Simulation summary

formula, system, theory, remark, result
amorphous In-Zn-O with In:Zn = 1:2, "O atom (bonded to 2 In and 1 Zn; 3.71 Å from the defect) at an O vacancy holding one H (charge -1; as H on metal; the missing O was bonded to 1 In and 3 Zn; nearest metals Zn at 1.9 Å, Zn at 2.1 Å, In at 2.3 Å, Zn at 2.4 Å and Zn at 2.8 Å)", LAK on r2SCAN geometries, "such values missed their lab check; a learned potential made the glass; it may ionize in a larger cell; metals trap two of the electrons, and in HSE06 such forms are almost never as stable as charge +1", ¹⁷O quadrupole coupling C_Q (eQV_zz/h) 3.18 MHz
amorphous Ga-Zn-O with Ga:Zn = 1:5, "O atom (bonded to 4 Zn; 3.27 Å from the defect) at interstitial H (charge +1; as a hydroxyl; nearest metals Zn at 2.5 Å, Ga at 2.5 Å, Zn at 2.5 Å, Zn at 2.6 Å and Zn at 2.7 Å)", HSE06 on r2SCAN geometries, such values missed their lab check; a learned potential made the glass, ¹⁷O quadrupole coupling C_Q (eQV_zz/h) 1.55 MHz
amorphous In-Ga-Zn-O (In:Ga:Zn = 1:2:1), "O atom (neighbours Ga at 1.91 Å (which has 5 O), Ga at 1.97 Å (5 O), Ga at 1.97 Å (6 O); 2.43 Å from the defect) at interstitial H (charge -1; as H on metal; nearest metals Zn at 1.6 Å, Ga at 1.8 Å, Ga at 2.6 Å, Ga at 3.2 Å and In at 3.2 Å)", r²SCAN, such values missed their lab check; a learned potential made the glass; usually not the lowest form at this charge; includes a lasting rearrangement of the glass, ¹⁷O quadrupole coupling C_Q (eQV_zz/h) 4.52 MHz; asymmetry ηQ of the quadrupole coupling tensor 0.26
amorphous In-Ga-Zn-O (In:Ga:Zn = 3:1:2), "O atom (bonded to 1 Ga and 3 Zn; 3.87 Å from the defect) at an O vacancy (charge +2; the missing O was bonded to 3 In; nearest metals In at 2.5 Å, In at 2.6 Å, In at 3.0 Å, Zn at 3.2 Å and Zn at 3.4 Å)", HSE06 on r2SCAN geometries, "such values missed their lab check; a learned potential made the glass; the sign means little, as η is near 1", ¹⁷O quadrupole coupling C_Q (eQV_zz/h) -3.01 MHz
amorphous In-Ga-Zn oxide (In:Ga:Zn = 1:3:2), "O atom (bonded to 2 Ga and 1 Zn; 3.71 Å from the defect) at an O vacancy with one H 2.2 Å away (charge -1; as H on metal; the missing O was bonded to 3 Ga; the metals nearest to the vacant site are Ga at 1.6 Å, Ga at 1.6 Å, Ga at 2.5 Å, Ga at 3.2 Å and Ga at 3.3 Å)", LAK on r2SCAN geometries, "such values missed their lab check; a learned potential made the glass; metals trap two of the electrons, and in HSE06 such forms are almost never as stable as charge +1", ¹⁷O quadrupole coupling C_Q (eQV_zz/h) 5.47 MHz
amorphous Ga-Zn-O with Ga:Zn = 1:2, "O atom (bonded to 1 Ga and 2 Zn; 2.99 Å from the defect) at interstitial H (charge -1; as H on metal; nearest metals Ga at 1.6 Å, Ga at 2.4 Å, Zn at 3.0 Å, Zn at 3.2 Å and Zn at 3.3 Å)", LAK on r2SCAN geometries, such values missed their lab check; a learned potential made the glass; usually not the lowest form at this charge; includes a lasting rearrangement of the glass, ¹⁷O quadrupole coupling C_Q (eQV_zz/h) 4.61 MHz
amorphous In-Ga oxide (In:Ga = 1:5), "O atom (bonded to 2 In and 1 Ga at 1.98 to 2.12 Å), defect-free, quenched sample 7", r²SCAN, such values missed their lab check; a learned potential made the glass, ¹⁷O quadrupole coupling C_Q (eQV_zz/h) 4.23 MHz; asymmetry ηQ of the quadrupole coupling tensor 0.49
amorphous Ga-Zn-O with Ga:Zn = 1:1, "O atom (bonded to 1 Ga and 3 Zn; 3.03 Å from the defect) at an O vacancy (charge +2; the missing O was bonded to 2 Ga and 2 Zn; nearest metals Ga at 2.2 Å, Zn at 2.4 Å, Zn at 2.5 Å, Ga at 2.6 Å and Ga at 3.2 Å)", HSE06 on r2SCAN geometries, such values missed their lab check; a learned potential made the glass, ¹⁷O quadrupole coupling C_Q (eQV_zz/h) 2.13 MHz